DFT results

1. wurtzite AlN [P63mc], Pt migration by the interstitial mechanism, path: the lowest for long-range travel within one plane, charge 0: r2SCAN (remark: not checked against measurements) migration barrier at a hydrostatic volumetric strain of -1.5% 1.383 eV, migration barrier at a hydrostatic volumetric strain of +1.5% 1.269 eV, hopping barrier for (001) biaxial strain of -2% 1.274 eV, hopping barrier for (001) biaxial strain of +2% 1.317 eV, lowest migration barrier over all orientations with uniaxial stress along [100] giving -1% strain 1.349 eV, lowest migration barrier over all orientations with uniaxial stress along [100] giving +1% strain 1.356 eV
2. c-Si, Ni hopping between interstitial positions, path: the lowest for long-range travel, charge 0: r2SCAN (remark: a rival form or path lies close; this method missed its lab check) migration barrier at a hydrostatic volumetric strain of -1.5% 0.100 eV, migration barrier at a hydrostatic volumetric strain of +1.5% 0.175 eV, minimum hopping barrier among orientations at ε_biaxial = -2% in the (001) plane 0.059 eV, minimum hopping barrier among orientations at ε_biaxial = +2% in the (001) plane 0.183 eV, lowest migration barrier over all orientations with uniaxial stress along [110] giving -1% strain 0.121 eV, lowest migration barrier over all orientations with uniaxial stress along [110] giving +1% strain 0.157 eV